Computed values

* Cu₃Fe₆Ni₂Pd (P4/mmm), -0.75% biaxial strain in the (001) plane: HISS calculated band gap 0.00 eV
* C₄ScZr (P6/mmm): HSE06 hybrid DFT calculated band gap 0.00 eV
* Sn2CdS3 (Cmmm), Amm2 order: HSE06 hybrid DFT calculated band gap 0.00 eV
* AgCoS₂ (P6₃/mmc), on the lattice of AgMnS2: DFT (PBEsol) calculated band gap 0.00 eV
* TiAgZn6 (P4/mmm): r2SCAN meta-GGA calculated band gap 0.00 eV
* KMoBr6 (R-3m): HSEsol calculated band gap 0.93 eV
* BaScRhO6 (P-31c), -3% biaxial strain in the (0001) plane, other dimensions held: PBEsol+DMFT calculated band gap 0.00 eV
* LaMoN₃ (P2₁/m), -2% biaxial strain in the (001) plane: HSE06 hybrid DFT calculated band gap 2.29 eV